Computed values

## KCu3Se2 [C2/m]
r2SCAN+SOC results
remark: The undoped crystal's own electrons and holes change the coefficient by 10 μV/K or more up to 10¹⁹ per cm³ at 600 K and up to 10²⁰ at 900 K, and the second set's often at heavier doping and lower temperature too. Those values, of which some even have their sign reversed, hang on the gap, and on giving electrons and holes the same relaxation time. r2SCAN usually makes a gap too narrow. HSE06 gives these bands a gap of 1.02 eV
S<sub>undoped</sub>(300 K): -310 μV/K
S<sub>undoped</sub>(600 K): -161 μV/K
S<sub>undoped</sub>(900 K): -115 μV/K